Within r²SCAN+rVV10, Ta2SiTe4 in P-1 is found to have a formation energy from the elements of -0.45 eV atom⁻¹.

Within r2SCAN, Ba4Zn4Ge19 in R3c is found to have a formation energy from the elements of -0.35 eV atom⁻¹.

Within HSEsol, Mg8Cd7Zn16SnTe32 in P-42m is found to have a formation energy from the elements of -0.64 eV atom⁻¹.

Within r2SCAN, AlB2-type VB2 is found to have a formation energy from the elements of -0.78 eV atom⁻¹. Measurements on it find a formation enthalpy of -203.9 kJ/mol (hexagonal).

Within HSE06, Bi2TeO6 in P2_12_12_1 is found to have a formation energy from the elements of -1.09 eV atom⁻¹.

Within r²SCAN+rVV10, MnZn5In11AlSn6Sb24 in P1 is found to have a formation energy from the elements of -0.13 eV atom⁻¹.

Within r2SCAN, SrCa2O3 in P-3m1 is found to have a formation energy from the elements of -3.12 eV atom⁻¹.

LiLuO2 in I41/amd was studied in r2SCAN, where its formation energy from the elements equals -3.16 eV atom⁻¹.

Na6O(PO4)(OH) in P2_13 was studied in r2SCAN, where its formation energy from the elements equals -1.90 eV atom⁻¹.

Within r2SCAN, Sc2Ti11Mo8Pt3B24 in Pmmm is found to have a formation energy from the elements of -0.91 eV atom⁻¹.

BiMgTaO6 in P4_2nm was studied in r²SCAN+rVV10, where its formation energy from the elements equals -2.30 eV atom⁻¹.

Within r2SCAN, Tl3Al5O12 in Ia-3d is found to have a formation energy from the elements of -2.32 eV atom⁻¹.

Within r2SCAN, AuSc2GaO5 in P-6m2 is found to have a formation energy from the elements of -2.72 eV atom⁻¹.

Cu2HgGeTe2S2 in Fmm2 was studied in r2SCAN, where its formation energy from the elements equals -0.22 eV atom⁻¹.

Within r2SCAN, Cs2SnTe3 in P-1 is found to have a formation energy from the elements of -0.89 eV atom⁻¹.

Zn24Se6S17 in Pm was studied in r²SCANh, where its formation energy from the elements equals -0.93 eV atom⁻¹.